Simulation summary

According to r2SCAN with spin–orbit coupling, AlNZr3 (Cmcm) (relaxed using the r2SCAN functional, a the shortest axis and b the longest) has a ballistic-limit conductance per cross-sectional area, current crossing the (001) plane of 0.396 ×10¹⁵ S/m², a ballistic-limit conductance per cross-sectional area, current crossing the (100) plane of 0.707 ×10¹⁵ S/m², a ballistic-limit conductance per cross-sectional area, current crossing the (010) plane of 0.219 ×10¹⁵ S/m², a ballistic-limit conductance per cross-sectional area, current crossing the (110) plane of 0.681 ×10¹⁵ S/m², a ballistic-limit conductance per cross-sectional area, current crossing the (101) plane of 0.675 ×10¹⁵ S/m² and a ballistic-limit conductance per cross-sectional area, current crossing the (011) plane of 0.353 ×10¹⁵ S/m².
According to rev-vdW-DF2, MoH2Cp2 adsorbed on Si-terminated tetragonal MoSi2(112) (remark: some starts fell apart, so it may be short-lived) has a zero-point energy change on adsorption (ΔZPE) of 0.02 eV, a net adsorbate charge (Bader partitioning of the electron density) of 0.23 e, a ΔWF on adsorption, 1.65 nm² per adsorbate of -1.46 eV and a highest harmonic vibrational frequency of the adsorbate of 3163 cm^-1.